4H-silicon carbide (+4.5% shear strain between [1-100] and [11-20]) was studied in evGW@r²SCAN, where its calculated band gap equals 3.01 eV. Measurements on unstrained SiC (4H, P63mc) find a band gap of 3.2 eV (298 K). Within HSE06, BaAuRhP2 (#119) is found to have a density of states within about 0.2 eV of the Fermi level of 0.559 states/eV per atom.